Simulation summary

amorphous Zr24.6Al15.7O33.4N26.3 by r2SCAN+rVV10 (remark: a learned potential made the glass) => Cahill minimum lattice thermal conductivity at 300 K 1.2 W/m·K, high-temperature k_min from the Cahill model 1.4 W/m·K, speed of sound (longitudinal) 6.59 km s⁻¹, transverse sound velocity 3.40 km s⁻¹
amorphous IZO (In:Zn = 74:26) by r2SCAN+rVV10 (remark: a learned potential made the glass) => Cahill minimum lattice thermal conductivity at 300 K 0.88 W/m·K, high-temperature k_min from the Cahill model 0.97 W/m·K, speed of sound (longitudinal) 4.89 km s⁻¹, transverse sound velocity 2.42 km s⁻¹
amorphous ZTO (Sn:Zn = 73:27) by r2SCAN+rVV10 (remark: a learned potential made the glass) => Cahill minimum lattice thermal conductivity at 300 K 0.99 W/m·K, high-temperature k_min from the Cahill model 1.1 W/m·K, speed of sound (longitudinal) 5.35 km s⁻¹, transverse sound velocity 2.76 km s⁻¹
amorphous Al68Mg23B9 oxynitride with 9% N by r2SCAN+rVV10 (remark: a learned potential made the glass) => Cahill minimum lattice thermal conductivity at 300 K 1.4 W/m·K, high-temperature k_min from the Cahill model 1.8 W/m·K, speed of sound (longitudinal) 7.79 km s⁻¹, transverse sound velocity 4.26 km s⁻¹
amorphous Si34.5Mg8.1O17.8N39.6 by r2SCAN+rVV10 (remark: a learned potential made the glass) => Cahill minimum lattice thermal conductivity at 300 K 1.5 W/m·K, high-temperature k_min from the Cahill model 2.1 W/m·K, speed of sound (longitudinal) 8.83 km s⁻¹, transverse sound velocity 5.16 km s⁻¹
amorphous germanium-silicon-selenium (30 at.% Ge, 28 at.% Si and 42 at.% Se) by r2SCAN+rVV10 (remark: a learned potential made the glass; its conductivities tend to be high) => Cahill minimum lattice thermal conductivity at 300 K 0.47 W/m·K, high-temperature k_min from the Cahill model 0.49 W/m·K, speed of sound (longitudinal) 3.55 km s⁻¹, transverse sound velocity 2.05 km s⁻¹
amorphous La32.7Mg10.9O49N7.3 by r2SCAN+rVV10 (remark: a learned potential made the glass) => Cahill minimum lattice thermal conductivity at 300 K 0.74 W/m·K, high-temperature k_min from the Cahill model 0.81 W/m·K, speed of sound (longitudinal) 4.69 km s⁻¹, transverse sound velocity 2.37 km s⁻¹
amorphous Al20.1Si20.1O38.9N20.9 by r2SCAN+rVV10 (remark: a learned potential made the glass) => Cahill minimum lattice thermal conductivity at 300 K 1.4 W/m·K, high-temperature k_min from the Cahill model 1.9 W/m·K, speed of sound (longitudinal) 8.23 km s⁻¹, transverse sound velocity 4.65 km s⁻¹
amorphous Zn-Si-In-O (cation ratio Zn:Si:In = 74:14:12) by r2SCAN+rVV10 (remark: a learned potential made the glass) => Cahill minimum lattice thermal conductivity at 300 K 0.97 W/m·K, high-temperature k_min from the Cahill model 1.1 W/m·K, speed of sound (longitudinal) 5.25 km s⁻¹, transverse sound velocity 2.63 km s⁻¹
amorphous tin-arsenic-antimony-tellurium (15 at.% Sn, 50 at.% As, 5 at.% Sb and 30 at.% Te) by r2SCAN+rVV10 (remark: a learned potential made the glass; its conductivities tend to be high) => Cahill minimum lattice thermal conductivity at 300 K 0.30 W/m·K, high-temperature k_min from the Cahill model 0.30 W/m·K, speed of sound (longitudinal) 2.49 km s⁻¹, transverse sound velocity 1.37 km s⁻¹
amorphous Zn-In-W-O (cation ratio Zn:In:W = 74:13:13) by r2SCAN+rVV10 (remark: a learned potential made the glass) => Cahill minimum lattice thermal conductivity at 300 K 0.87 W/m·K, high-temperature k_min from the Cahill model 0.96 W/m·K, speed of sound (longitudinal) 4.75 km s⁻¹, transverse sound velocity 2.31 km s⁻¹
amorphous tin-germanium-tellurium-sulfur (10 at.% Sn, 50 at.% Ge, 23 at.% Te and 17 at.% S) by r2SCAN+rVV10 (remark: a learned potential made the glass; its conductivities tend to be high) => Cahill minimum lattice thermal conductivity at 300 K 0.41 W/m·K, high-temperature k_min from the Cahill model 0.42 W/m·K, speed of sound (longitudinal) 3.18 km s⁻¹, transverse sound velocity 1.80 km s⁻¹